Computed values

According to rev-vdW-DF2//r2SCAN+rVV10, H2 adsorbed on a full inhibitor layer of 2,2,6,6-tetramethyl-3,5-heptanedione (enol) (bound by Hthd → C11H19O2* + ½ H2; 1.3 per nm²) on Cu(111) (clean surface) (in-plane cell area 1.48 nm²) (remark: r2SCAN+rVV10 missed its lab check on layers' densities and losses) has an energy change on adsorption of the intact molecule (negative if bound) of 0.04 eV.
At the optB88-vdW//r2SCAN+rVV10 level, bis(ethylcyclopentadienyl)ruthenium adsorbed on a full inhibitor layer of bis(dimethylamino)dimethylsilane (bound by SiMe2(NMe2)2 + H* → SiC4H12N* + C2H7N; 2.1 per nm²), less one molecule per cell, on a-SiO$_{2}$ (4.1 OH/nm²) (in-plane cell area 1.45 nm²) (remark: not checked against measurements; one patch of a glass that a learned potential made; the reference layer relaxed to a lower form; the slab has a lower form) shows an energy change on adsorption of the intact molecule (negative if bound) of -1.30 eV.
At the ωB97M-V//r2SCAN+rVV10 level, bis(tert-butylimido)bis(dimethylamido)molybdenum adsorbed on a full inhibitor layer of acetylacetone (enol) (bound by Hacac + OH* → C5H7O2* + H2O; 3.6 per nm²), less one molecule per cell, on a-Al$_{2}$O$_{3}$ (7.2 OH/nm²) (in-plane cell area 1.11 nm²) (remark: not checked against measurements; crowded by its periodic images; one patch of a glass that a learned potential made; the slab has a lower form) shows an energy change on adsorption of the intact molecule (negative if bound) of -1.25 eV.
At the RPBE//r2SCAN+rVV10 level, trimethylgallium adsorbed on Mo(110) (clean surface) (in-plane cell area 1.12 nm²) (remark: not checked against measurements; a lower, reacted state exists) shows an energy change on adsorption of the intact molecule (negative if bound) of -0.27 eV.
At the r2SCAN+rVV10 level, bis(2,4-dimethylpentadienyl)ruthenium adsorbed on a full inhibitor layer of butanethiol (bound by BuSH → C4H9S* + ½ H2; 5.7 per nm²) on Ru(0001) (clean surface) (in-plane cell area 1.57 nm²) (remark: not checked against measurements) shows an energy change on adsorption of the intact molecule (negative if bound) of -0.55 eV.
At the RPBE//r2SCAN+rVV10 level, trimethylgallium adsorbed on clean TiN(100) (in-plane cell area 1.16 nm²) (remark: not checked against measurements) shows an energy change on adsorption of the intact molecule (negative if bound) of 0.11 eV.
At the rev-vdW-DF2//r2SCAN+rVV10 level, H2 adsorbed on a full inhibitor layer of acetic acid (bound by AcOH + OH* → C2H3O2* + H2O; 5.7 per nm²) on wurtzite CoO(0001) with 5.7 bridging OH per nm² (a model of cobalt's native oxide) (1.40 nm² cell) (remark: r2SCAN+rVV10 missed its lab check on layers' densities and losses; this method nearly closes the oxide's gap) shows an energy change on adsorption of the intact molecule (negative if bound) of -0.08 eV.
At the rev-vdW-DF2//r2SCAN+rVV10 level, trichloro(cyclopentadienyl)hafnium adsorbed on a full inhibitor layer of acetic acid (bound by AcOH → C2H3O2* + ½ H2; 7.4 per nm²) on bare W(110) (1.48 nm² cell) (remark: not checked against measurements) shows an energy change on adsorption of the intact molecule (negative if bound) of -0.51 eV.
At the rev-vdW-DF2//r2SCAN+rVV10 level, MoOF4 adsorbed on amorphous TiO2 with 4.1 OH per nm² (1.46 nm² cell) (remark: not checked against measurements; one patch of a glass that a learned potential made) shows an energy change on adsorption of the intact molecule (negative if bound) of -1.13 eV.
At the ωB97M-V//r2SCAN+rVV10 level, HfI4 adsorbed on a full inhibitor layer of (dimethylamino)trimethylsilane (bound by SiMe3(NMe2) + H* → SiC3H9* + C2H7N; 2.5 per nm²), less one molecule per cell, on a-HfO$_{2}$ (6.7 OH/nm²) (in-plane cell area 1.19 nm²) (remark: not checked against measurements; includes a rearrangement of the surface; it binds more strongly between the inhibitors; one patch of a glass that a learned potential made) shows an energy change on adsorption of the intact molecule (negative if bound) of -1.86 eV.
According to optB88-vdW//r2SCAN+rVV10, (2,4-dimethylpentadienyl)(ethylcyclopentadienyl)ruthenium adsorbed on AlN(0001), with NH2 on three in four of the top Al atoms and NH3 on the rest (1.00 nm² cell) (remark: not checked against measurements; crowded by its periodic images; the polar slab has an unscreened field) has an energy change on adsorption of the intact molecule (negative if bound) of -0.98 eV.
According to r2SCAN+rVV10, W(CO)6 adsorbed on a-Si$_{3}$N$_{4}$ slab terminated by NH$_{2}$ (4.3 nm⁻²) and NH (4.3 nm⁻²) (in-plane cell area 1.16 nm²) (remark: not checked against measurements; one patch of a glass that a learned potential made; the slab has a lower form) has an energy change on adsorption of the intact molecule (negative if bound) of -0.58 eV.
According to r2SCAN+rVV10, (dimethylamino)trimethylsilane adsorbed on amorphous MoO3 with 4.1 OH per nm² (a model of molybdenum's native oxide) (1.46 nm² cell) (remark: not checked against measurements; a lower, reacted state exists; an electron probably moves on adsorption; one patch of a glass that a learned potential made; the adsorbed molecule is an ion) has an energy change on adsorption of the intact molecule (negative if bound) of -0.92 eV.
At the optB88-vdW//r2SCAN+rVV10 level, (cyclopentadienyl)tris(dimethylamido)hafnium adsorbed on Co(0001) (clean surface) (in-plane cell area 0.84 nm²) (remark: not checked against measurements; crowded by its periodic images) shows an energy change on adsorption of the intact molecule (negative if bound) of -1.64 eV.